{"compound": "alpha-quartz SiO2", "space_group": "P3221", "system": "C on Si's site next to F on O's site, charge 0, spin 1/2, about C1 symmetry, nucleus: O with 1 C at 1.37 Å and 1 Si at 1.64 Å, 1.37 Å from the atom with the most spin", "method": "r2SCAN on HSE06 geometries", "remark": "in a test radical the isotropic part was over 25% off the all-electron value", "isotropic ¹⁷O hyperfine coupling a [MHz]": -16.0, "axial ¹⁷O hyperfine coupling b (A∥ = a + 2b) [MHz]": -17.4}
{"compound": "theta-aluminum(III) oxide", "system": "N_{O} center, charge +2, spin 1/2, on the O site with 3 Al at a mean 1.83 Å, about C1 symmetry, nucleus: O with 3 Al at 1.73 to 1.87 Å, 2.7 Å from the atom with the most spin", "method": "PBEsol on HSE06 geometries", "isotropic ¹⁷O hyperfine coupling a [MHz]": -5.90, "axial ¹⁷O hyperfine coupling b (A∥ = a + 2b) [MHz]": -5.22, "quadrupole coupling eQVzz/h of ¹⁷O [MHz]": 3.44, "net spin on the atom (in its Voronoi cell) [electrons]": 0.030}